Calculated properties

Compound  Symmetry  System  Functional  Result
Cu2YSi2  Fmmm, #69  -  MACE-MPA-0 (machine-learned potential)  bulk elastic modulus 116 GPa
Hf2CSb  P63/mmc, #194  (11-20) face, film 8.4 angstroms in thickness  r2SCAN+SOC  electron work function 4.1 eV
TiHf2O6  P42/mnm, #136  (001) face, film 4.7 angstroms in thickness  r2SCAN+D3(BJ)  calculated minimum direct band gap 2.622 eV
TlScTe2  R-3m, #166  point defect Br_{Te}, 1/14 substitution  GGA-PBEsol  substitution energy -0.4 eV